Computed values

Crystal; Space group; System; Method; Remark; Result
(100)-oriented Ti₆CN₂O₃ surface; C2/m, monoclinic; 12.8 Å thin film; r2SCAN+D3(BJ)-ATM; -; density of electronic states g(E) within roughly 0.2 eV on either side of the Fermi level 0.454 states/eV per atom
(10-10)-oriented AuNiBi₂ surface; P-3m1, trigonal; 3.8 Å thin film; vdW-DF3-opt1; -; density of electronic states g(E) within roughly 0.2 eV on either side of the Fermi level 0.267 states/eV per atom
(100)-oriented CaIrPtSi₂ surface; P4/nmm, tetragonal; 4.1 Å thin film; r2SCAN; -; density of electronic states g(E) within roughly 0.2 eV on either side of the Fermi level 0.272 states/eV per atom
Nb2VMo; Fm-3m; (110) surface, 6.7 Å film; PBEsol; -; density of electronic states g(E) within roughly 0.2 eV on either side of the Fermi level 1.248 states/eV per atom
PtNiSi; P4/nmm; (001) surface, 12.0 Å film; r2SCAN+rVV10; -; density of electronic states g(E) within roughly 0.2 eV on either side of the Fermi level 0.237 states/eV per atom
La₅YAg₄; P4/mmm, tetragonal; -; MS0; -; density of electronic states g(E) within roughly 0.2 eV on either side of the Fermi level 0.951 states/eV per atom
(11-20)-oriented PdAu₃In₃Sn₃ surface; P3m1, trigonal; 8.9 Å thin film; HISS; doubtful; density of electronic states g(E) within roughly 0.2 eV on either side of the Fermi level 0.378 states/eV per atom
YNiGe2; Cmcm; (100) surface, 10.1 Å film; SOGGA; -; density of electronic states g(E) within roughly 0.2 eV on either side of the Fermi level 0.584 states/eV per atom
Zr₄GeC₂As; P-6m2, hexagonal; -; HSE06; -; density of electronic states g(E) within roughly 0.2 eV on either side of the Fermi level 0.303 states/eV per atom
(001)-oriented Nb₂Mo surface; I4/mmm, tetragonal; 19.4 Å thin film; LDA; -; density of electronic states g(E) within roughly 0.2 eV on either side of the Fermi level 1.032 states/eV per atom
(100)-oriented ordered LaP₀.₂As₀.₈ surface; Immm, orthorhombic; 8.6 Å thin film; LDA; -; density of electronic states g(E) within roughly 0.2 eV on either side of the Fermi level 0.159 states/eV per atom
(001)-oriented VMo₂ surface; I4/mmm, tetragonal; 4.6 Å thin film; r2SCAN; -; "density of electronic states g(E) within roughly 0.2 eV on either side of the Fermi level 1.151 states/eV per atom; spin polarization near EF 25.19 %; maximum local spin moment 0.951 Bohr magnetons"
(101)-oriented ScTi₂Ga₄ surface; I4/mmm, tetragonal; 16.6 Å thin film; r2SCAN; -; density of electronic states g(E) within roughly 0.2 eV on either side of the Fermi level 0.822 states/eV per atom
PtCuAl; F-43m, cubic; -; vdW-DF3-opt1; -; "density of electronic states g(E) within roughly 0.2 eV on either side of the Fermi level 0.354 states/eV per atom; mean Fermi velocity ⟨vF⟩ 8.722 10⁵ m/s"
MoMn2Ga; Fm-3m; (110) surface, 4.1 Å film; PBEsol; doubtful; "density of electronic states g(E) within roughly 0.2 eV on either side of the Fermi level 1.010 states/eV per atom; spin polarization near EF 6.16 %; maximum local spin moment 1.956 Bohr magnetons"
RhPt₂Zn; R-3m, rhombohedral; -; vdW-DF-cx; -; "density of electronic states g(E) within roughly 0.2 eV on either side of the Fermi level 1.244 states/eV per atom; mean Fermi velocity ⟨vF⟩ 3.065 10⁵ m/s; spin polarization near EF 0.58 %; maximum local spin moment 0.354 Bohr magnetons"
MgZr₂; -; (10-11)-cut slab, approximately 14 Å thick; HSE06; -; density of electronic states g(E) within roughly 0.2 eV on either side of the Fermi level 0.632 states/eV per atom
(101)-oriented Y₃Ru₂Zn surface; P4/mmm, tetragonal; 12.9 Å thin film; PBEsol; -; density of electronic states g(E) within roughly 0.2 eV on either side of the Fermi level 0.646 states/eV per atom
Mg₄ZnSn₃; P4/mmm, tetragonal; -; PBEsol; -; density of electronic states g(E) within roughly 0.2 eV on either side of the Fermi level 0.409 states/eV per atom
(11-20)-oriented La₂Rh surface; R-3m, rhombohedral; 4.2 Å thin film; HSE06; -; density of electronic states g(E) within roughly 0.2 eV on either side of the Fermi level 1.220 states/eV per atom
(110)-oriented MoNiAu₂ surface; P4mm, tetragonal; 5.8 Å thin film; HSE12; -; density of electronic states g(E) within roughly 0.2 eV on either side of the Fermi level 0.527 states/eV per atom
SrMnSi; -; (100)-cut slab, thickness ≈ 10 Å, indices referred to the ordered cell, Ba substituted for the outermost Sr; HSE06; -; "density of electronic states g(E) within roughly 0.2 eV on either side of the Fermi level 0.296 states/eV per atom; spin polarization near EF 9.49 %; maximum local spin moment 3.448 Bohr magnetons"
(100)-oriented MgYAl₄ surface; Immm, orthorhombic; 11.2 Å thin film; LDA; -; density of electronic states g(E) within roughly 0.2 eV on either side of the Fermi level 0.504 states/eV per atom
(010)-oriented MgRhSi₂ surface; Cmcm, orthorhombic; 4.5 Å thin film; LDA; -; density of electronic states g(E) within roughly 0.2 eV on either side of the Fermi level 0.755 states/eV per atom
(110)-oriented CaLaZn surface; I4mm, tetragonal; 7.6 Å thin film; r2SCAN+SOC; -; density of electronic states g(E) within roughly 0.2 eV on either side of the Fermi level 0.948 states/eV per atom
(10-10)-oriented FeCo₅ surface; P-62m, hexagonal; 7.4 Å thin film; r2SCAN; -; "density of electronic states g(E) within roughly 0.2 eV on either side of the Fermi level 0.824 states/eV per atom; spin polarization near EF -72.76 %; maximum local spin moment 2.751 Bohr magnetons"
(010)-oriented VNbO₄ surface; Cmm2, orthorhombic; 10.0 Å thin film; HSE06; -; "density of electronic states g(E) within roughly 0.2 eV on either side of the Fermi level 0.167 states/eV per atom; spin polarization near EF 80.48 %; maximum local spin moment 1.595 Bohr magnetons"
Ti₄C₃O; R-3m, rhombohedral; -; PBEsol; -; density of electronic states g(E) within roughly 0.2 eV on either side of the Fermi level 0.384 states/eV per atom
TaSn2Se6; C2/m; sheet, 1 layer; HSE06+D3(BJ); -; density of electronic states g(E) within roughly 0.2 eV on either side of the Fermi level 0.143 states/eV per atom
(100)-oriented Nb₂WTiO₈ surface; Cmmm, orthorhombic; 6.8 Å thin film; r2SCAN; -; density of electronic states g(E) within roughly 0.2 eV on either side of the Fermi level 0.438 states/eV per atom
(010)-oriented Zr₂AlSi₂ surface; C2/c, monoclinic; 10.4 Å thin film; rMS-RPBEl; -; density of electronic states g(E) within roughly 0.2 eV on either side of the Fermi level 0.435 states/eV per atom
(100)-oriented Pd₅Au₂Zn₂ surface; C2/m, monoclinic; 11.2 Å thin film; optB86b-vdW; -; density of electronic states g(E) within roughly 0.2 eV on either side of the Fermi level 0.532 states/eV per atom